Calculations on monoclinic CaCuSbTe₃ [P2₁/m, #11] with r2SCAN yield a formation energy of -0.64 eV atom⁻¹.
With PET-OMat-S (machine-learned potential), we obtain for trigonal HfTa₆Nb₂ [P3̄m1, #164] a formation energy of 0.04 eV atom⁻¹.
With HSE06, we obtain for tetragonal Nb₂Rh₂GaBi [I4̄2d, #122] a formation energy of -0.55 eV atom⁻¹.
Calculations on tetragonal Sc₅AgAu₄ [P4/mmm, #123] with PET-OMat-S (machine-learned potential) yield a formation energy of -0.71 eV atom⁻¹.
With PET-MAD-S 1.6 (machine-learned potential), we obtain for orthorhombic Be₈HfTi₃ [Fmmm, #69] a formation energy of -0.17 eV atom⁻¹.
Calculations on In2Ge2S7 [C2/m] with PBEsol yield a formation energy of -0.24 eV atom⁻¹.
With r2SCAN, we obtain for NaLiTa2O6 [R3] (R3 order with 23% unlike pairs) a formation energy of -2.70 eV atom⁻¹.
With PBEsol, we obtain for hexagonal Sr₉Te₂SeC₉ [P6̄2m, #189] a formation energy of -0.47 eV atom⁻¹.